First-principles data

[PBEsol] a 6-atom Mo cluster on bare RuO2(110), lowest flat-lying form (remark: the slab's magnetism may be an artefact; the flat form may be barely stable, or a saddle; the flat form isn't level): minimum intra-cluster Mo-Mo bond length = 2.29 Å, nearest-neighbor distance to a surface O atom = 1.90 Å, Bader net charge on the supported cluster (positive = electron-deficient) = 4.67 e, cluster net spin magnetic moment from Hirshfeld analysis = 0.0 Bohr magnetons, E_adh (vs. isolated cluster at its as-adsorbed geometry, positive if bound) = 21.18 eV
[r2SCAN ΔSCF on r2SCAN+rVV10 geometries] amorphous Al₂O₃ bearing 7.2 OH groups per square nanometer, Si atom (in C2H6ClSi; bonded to 2 C and Cl, and to O of the surface) of reacted SiMe2Cl2 (split into C2H6ClSi (on O) and Cl (with no bond to the surface)), surface coverage 0.90 nm⁻² (remark: not checked against measurements; one small patch, and a learned potential made the glass; the surface is metastable, as it has a lower form; other products may be lower): core-level Si 2p3/2 binding-energy shift (relative to Si bonded to 2 C and 2 Cl in gaseous SiMe2Cl2) = -0.85 eV, initial-state part of the Si 2p3/2 shift (relative to Si bonded to 2 C and 2 Cl in gaseous SiMe2Cl2) = -0.20 eV, final-state (screening) part of the Si 2p3/2 shift (relative to Si bonded to 2 C and 2 Cl in gaseous SiMe2Cl2) = -0.65 eV
[rev-vdW-DF2//r2SCAN+rVV10] Si(100)(2×1) with two F atoms per dimer (one on each Si), etch step (*Si)2(*SiF)Si• + HCl(g) → (*Si)2(*SiF)SiCl + H(g) (the dangling bond taking Cl from HCl), computational cell spanning 1.18 nm² in the surface plane (remark: r2SCAN+rVV10 missed its lab check on barriers; semilocal DFT tends to lower or remove radicals' barriers): E_a (from the adsorbed state) = 0.87 eV, barrier height relative to the separated reactants = 0.59 eV, reverse barrier from the adsorbed products = 0.12 eV, overall energy barrier (largest increase from any state to a subsequent one, including desorption) = 0.87 eV
[rev-vdW-DF2//r2SCAN+rVV10] amorphous SiO₂ surface bearing 4.1 OH groups per nm², reaction O-[C4H12NSi]* + MoCp2H2 → O-MoH(C5H5)2* + [C4H12NSi]H (MoCp2H2 = bis(cyclopentadienyl)dihydridomolybdenum) at a full inhibitor layer of bis(dimethylamino)dimethylsilane (bound by SiMe2(NMe2)2 + H* → SiC4H12N* + C2H7N; 2.1 per nm²), cell footprint 1.45 nm² (remark: not checked against measurements; from a constrained structure, not a true saddle; one patch of a glass that a learned potential made; the slab has a lower form): TS energy relative to separated reactants = 3.17 eV, activation barrier relative to the adsorbed state = 3.94 eV
[HSE06] substitutional F at the O site in a-InGaZnO with In:Ga:Zn = 2:1:1, averaged over sites (remark: a learned potential made the glass; not checked against measurements; some sites trap no further electrons; some of its traps are shallow in r2SCAN, and may ionise in a larger cell): charge-state transition level (+/-) under the CBM = -0.83 eV
[r2SCAN ΔSCF on r2SCAN+rVV10 geometries] clean m-HfO₂(001), surface Hf atom (bonded to 5 O, and to O of the adsorbate; 0.9 Å below the adsorbate-free surface's top heavy atom; one of 2 alike) beside reacted EtOH (split into C2H5O (on Hf) and H (on O)), surface coverage 0.95 nm⁻² (remark: its lab check passed, but had no case like this; the surface is metastable, as it has a lower form; its calibration, in a metal, may not carry over; other products may be lower; less sure for a transition metal in a compound): Hf 4f7/2 XPS peak position on a binding-energy scale zeroed at the adsorbate-free surface's vacuum level and calibrated with one measured line = 22.15 eV
[LAK on r2SCAN geometries] amorphous form of InGaZnO₄, O atom (bonded to 2 In and 1 Ga; 2.68 Å from the defect) at an O vacancy (charge 0; the missing O was bonded to 1 In, 1 Ga and 1 Zn; nearest metals In at 1.6 Å, Ga at 1.6 Å, Zn at 2.7 Å, Zn at 3.1 Å and Ga at 3.4 Å) (remark: such values missed their lab check; a learned potential made the glass): ¹⁷O quadrupolar coupling constant C_Q = 4.15 MHz
[r2SCAN] zinc-blende SiGe, cobalt at the silicon position, ordered alloy, total magnetic moment 1 μB for q = 0 and 2 μB for q = -1 (remark: may be a broken-symmetry spin state; such energies were too low in their lab check): vertical emission energy for radiative capture of an electron by the defect in charge state 0 = 0.42 eV, vertical optical ionization energy, electron to the conduction band, initial charge state -1 = 0.51 eV, vertical PL energy, valence band hole captured by the defect at q = -1 = 0.26 eV, vertical hole photoionization energy of the defect in charge state 0 = 0.36 eV
[PBE0-D3(BJ)//ωB97X-D3(BJ)] gaseous Sn(vinyl)4, name: tetravinyltin (remark: not checked against measurements): vertical ionization energy = 8.96 eV, adiabatic ionisation energy = 8.34 eV
[PBEsol] hexagonal Co (cobalt) (space group P6₃/mmc), close-packed steps, alternately of type A and type B, between (0001) terraces, average of the two alternating single-layer steps on the unreconstructed stepped (011̄4) surface with 4.2 Å wide terraces: reduction in step energy per period due to relaxation = 44 meV, total coordination deficit per step period relative to the terraces (r_cut = 2.92 Å) = 2, step-edge repeat length = 2.45 Å, step height = 1.98 Å
[r2SCAN+rVV10] polar orthorhombic (Pca21) Hf0.5Zr0.5O2 with Sr on 6.25% of the cation sites and compensating vacancies on 3.12% of the O sites, (001) film at -2% biaxial strain, one quasi-random Hf15Zr15Sr2O62 cell: Z*(Sr), mean = 2.66 e, Z*(Hf), mean = 5.19 e, Z*(Zr), mean = 5.27 e, Z*(O), mean = -2.62 e
[transition-state theory on PBE0-D3(BJ)] gas-phase reaction SiH3(NHtBu) → SiH3(NH2) + Me2C=CH2 (remark: not checked against measurements): log10 k_uni (s⁻¹) in the high-pressure limit at 200 °C = -17.6, log10 k_uni (s⁻¹) in the high-pressure limit at 300 °C = -12.0, log10 k_uni (s⁻¹) in the high-pressure limit at 400 °C = -8.2
[HSE06 on r2SCAN geometries] GaP (space group F-43m), intrinsic stacking fault on (111), under 2% compressive biaxial strain in the plane, repeated every 44 Å (remark: not checked against measurements; a shift away from the gap comes only from the repetition): calculated bandgap narrowing = 0.000 eV, ΔE_v relative to the perfect crystal = 0.024 eV, CBM shift relative to the perfect crystal = 0.024 eV
[PBEsol ΔSCF on r2SCAN+rVV10 geometries] NH₂/NH-terminated a-Si₃N₄ (4.3 NH₂ nm⁻², 4.3 NH nm⁻²), C atom (bonded to H, O and C, and to N of the surface) of intact adsorbed butanal, surface coverage 0.86 nm⁻² (remark: its lab check passed, but had no case like this; one small patch, and a learned potential made the glass; the surface is metastable, as it has a lower form; at best metastable, as a reacted form is lower): C 1s XPS peak position on a binding-energy scale zeroed at the adsorbate-free surface's vacuum level and calibrated with one measured line = 291.13 eV
[r2SCAN+rVV10] amorphous ZrO2, reaction Zr-O + H2 → Zr-H + H-O of one molecule with one Zr-O bond, at one 2.12 Å bond picked as typical, with the attacked Zr bonded to 7 O, and the leaving O to 3 Zr at angles of 107° and 108° to the bond (remark: this method missed its lab check on reaction energies; a learned potential made the glass; other bonds change too; the search is unsure in glasses with a metal; the attacked bond doesn't fully break): G(products) − G(reactants) at 25 °C with each gas at 1 bar = 2.14 eV, G(products) − G(reactants) at 400 °C with each gas at 1 bar = 2.66 eV, G(products) − G(reactants) at 900 °C with each gas at 1 bar = 3.37 eV
[a collision-limit estimate on CCSD(T)//PBE0-D3(BJ)] gas-phase reaction ZrCl3(acac) → ZrCl3 + acac, acac: acetylacetonato (remark: not checked against measurements): upper bound on log10(k∞/s⁻¹) at 200 °C = -34.8, upper bound on log10(k∞/s⁻¹) at 300 °C = -25.2, upper bound on log10(k∞/s⁻¹) at 400 °C = -18.5
[optB88-vdW//rev-vdW-DF2] cyclo[CH₂CH₂CH₂CH₂CHCH] on Ru/Si-terminated RuSi(110) in the CsCl structure type (remark: the same calculation in rev-vdW-DF2 missed its lab check): E_ads (negative if bound) = -0.92 eV, formation energy relative to CH₄(g) and H₂(g) = 4.29 eV
[RPBE ΔSCF on r2SCAN+rVV10 geometries] clean NiAl(110), surface Ni atom (bonded to 6 Al and 4 Ni, and to Ti of the adsorbate; 0.3 Å below the adsorbate-free surface's top heavy atom) beside intact adsorbed Ti(OMe)4, surface coverage 1.08 nm⁻² (remark: its lab check passed, but had no case like this): BE(Ni 2p3/2) relative to the Fermi edge with single-line experimental calibration = 853.33 eV, E_B(Ni 2p3/2) − E_B(substrate Ni 2p3/2) = 0.46 eV
[r2SCAN+rVV10//rev-vdW-DF2] orthorhombic PtSi (platinum silicide) (space group Pnma), (100) facet, outer planes as cut: Si/Si/Pt/Pt at depths of 0.0/0.8/1.8/1.9 Å, axes: 5.7 × 3.6 × 6.0 Å (remark: not checked against measurements): electron work function = 5.16 eV [lab value: PtSi (Pnma): work function 4.97 eV]
[RPBE//PBE0-D3(BJ)] gas-phase reaction Rh(MeCp)(chd) → Rh(MeCp) + chd, chd: 1,3-cyclohexadiene (remark: not checked against measurements): enthalpy change for the reaction at 298 K = 283.0 kJ/mol
[r2SCAN + T-matrix and Boltzmann transport] cubic boron arsenide (space group F4̄3m), molybdenum at the boron position, defect charge -1, conc. 1E20 cm-3, temp. 300 K, relaxation-time approx., w/o free-carrier scattering (remark: this method missed its lab check on dopants that give free carriers): frequency at which the cumulative κ_L reaches 50% of its total = 3.5 THz, phonon MFP Λ at κ_cum/κ_L = 50% = 170 nm
[HSE06 ΔSCF on r2SCAN geometries] amorphous In-Ga-Zn oxide (In:Ga:Zn = 3:1:1), In atom (neighbours O at 2.09, 2.10, 2.19, 2.22, 2.32 and 2.62 Å; nearest metal Zn at 2.98 Å; 3.04 Å from the defect) at interstitial H (charge +1; as a hydroxyl; nearest metals In at 2.6 Å, In at 2.6 Å, In at 3.0 Å, Ga at 3.2 Å and In at 3.8 Å) (remark: not checked against measurements; a learned potential made the glass; without the cell's charged background, about 0.2 eV higher per unit of positive charge): In 3d BE shift vs. mean In BE of the defect-free film = 0.43 eV
[BEEF-vdW + harmonic transition-state theory on rescaled rev-vdW-DF2 geometries and vibrations] migration of the S atom deeper into Rh at its (111) surface, S areal density 1.8 nm⁻², from the energetically preferred site in the top 2.15 Å to that 2.15–4.3 Å below the surface (remark: not checked against measurements; a host atom moved far off its site; rough, as the saddle is mainly a motion of other atoms; the saddle leads to a state with a displaced host atom): decadic logarithm of the 200 °C rate coefficient in s⁻¹ = -14.2, decadic logarithm of the 300 °C rate coefficient in s⁻¹ = -9.5, decadic logarithm of the 400 °C rate coefficient in s⁻¹ = -6.1
[ωB97M-V/SMD//B3LYP-D4] Si-N bond breaking by H2O (H₃PO₄-assisted, aqueous, Si3N4 cluster model Si(NH₂)₃-NHSi(OH)₃), 1 M etchant, 3 more waters treated explicitly, associative channel (remark: this method missed its lab check): electronic energy of the sixth intermediate relative to the separated reactants (adduct) = -161.9 kJ/mol, electronic energy of the seventh transition state relative to the separated reactants (H transfer) = -150.5 kJ/mol, electronic energy of the seventh intermediate relative to the separated reactants (adduct) = -160.0 kJ/mol, electronic energy of the eighth transition state relative to the separated reactants (H transfer) = -130.2 kJ/mol, electronic energy of the eighth intermediate relative to the separated reactants (adduct) = -140.9 kJ/mol, electronic energy of the ninth transition state relative to the separated reactants (H transfer) = -110.4 kJ/mol
[r2SCAN with half a core hole] amorphous In-Ga oxide (In:Ga = 3:1), O atom (neighbours Ga at 1.90 Å (which has 4 O), In at 2.11 Å (5 O), In at 2.25 Å (6 O), In at 2.33 Å (6 O)), defect-free, quenched sample 3, 1 eV broadening, energy scale calibrated to ZnO's measured peak (remark: such values missed their lab check; a learned potential made the glass): photon energy at which the O K-edge absorption cross section first reaches 0.25 Mb = 532.44 eV, centroid energy of the O K-edge absorption spectrum between 528 and 548 eV = 538.41 eV, X-ray absorption peak energy E_p (O K edge, 1st of 2 peaks) = 535.0 eV, energy of the 2nd of 2 peaks in the O K-edge XANES = 537.2 eV
[r2SCAN] indium zinc oxide (amorphous, 5 In per 1 Zn), O atom (bonded to 3 In; to 4 In without the defect; 2.68 Å from the defect) at interstitial H (charge -1; as a hydroxyl; nearest metals In at 2.4 Å, In at 2.7 Å, In at 2.7 Å, In at 2.7 Å and In at 2.8 Å) (remark: not checked against measurements; a learned potential made the glass; it may ionize in a larger cell; metals trap two of the electrons, and in HSE06 such forms are almost never as stable as charge +1; without the cell's charged background, about 0.2 eV higher per unit of positive charge; with the core hole its sign may differ): initial-state oxygen 1s core-electron binding energy minus its mean value in the film without defects = -0.33 eV, initial-state ΔBE(O 1s) vs. the same atom without the defect = -0.95 eV
[r2SCAN+rVV10] polar Pca2₁ phase of Hf₀.₅Zr₀.₅O₂ with 6.25 cat.% Gd and compensating vacancies on 1.56% of O sites, (111) thin film, in-plane biaxial strain -1%, one Hf₁₅Zr₁₅Gd₂O₆₃ quasirandom supercell, homogeneous ferroelectric switching along the polar/spacer layer-exchange path (remark: 4f levels left out): cell volume per cation at the saddle point = 33.64 Å3, calculated band gap (at the transition state) = 4.04 eV
[r2SCAN] amorphous oxide with a metal composition of In:Ga:Zn = 3:1:2, Ga atom (with a share of the trapped electrons; neighbours O at 1.82, 1.94 and 1.96 Å; nearest metal Zn at 2.42 Å; 1.76 Å from the defect) at an O vacancy (charge 0; the missing O was bonded to 1 In, 1 Ga and 2 Zn; nearest metals Ga at 1.8 Å, Zn at 1.9 Å, Zn at 2.4 Å, In at 2.5 Å and In at 3.4 Å) (remark: a learned potential made the glass): change in atomic-sphere s occupancy Δn_s (same atom, with the defect minus without) = 0.10
[r2SCAN on r2SCAN+rVV10 geometries] bare Ir(111) slab, surface Ir atom (bonded to H and 9 Ir, and to C of the adsorbate; 0.2 Å above the adsorbate-free surface's top heavy atom) beside reacted CH2 (split into CH (on Ir) and H (on Ir)), surface coverage 0.98 nm⁻² (remark: other products may be lower): atoms-in-molecules (AIM) charge on Ir in the ground state = 0.08 e, QTAIM charge of Ir in the presence of the core hole, including the hole's charge = -0.11 e
[harmonic transition-state theory on rev-vdW-DF2] the reaction CH3N(C)CH2* → CH3NC* + CH2* on Al/Co-terminated CoAl(110) (remark: this method missed its lab check on barriers; the program warned about an electronic state): log10 of the forward rate coefficient in s⁻¹ at 200 °C = 4.0, log10 of the forward rate coefficient in s⁻¹ at 300 °C = 5.6, log10 of the forward rate coefficient in s⁻¹ at 400 °C = 6.8, base-10 logarithm of the per-site reverse rate constant in s⁻¹ at 300 °C and unit coverages = 0.9
[r2SCAN+rVV10] single copper atom on free-standing graphene with a C monovacancy under a 2% biaxial tensile strain (remark: not checked against measurements; assumes that the spin changes freely; leaving the opening costs more): E_b for penetration through the sheet, from the landing site = 1.11 eV
[r2SCAN] AlN, layered hexagonal structure, planar layers (constrained), +3% biaxial strain relative to the wurtzite phase's (0001) plane (remark: not checked against measurements): unit-cell dimension a = 3.200 Å, c lattice parameter = 4.257 Å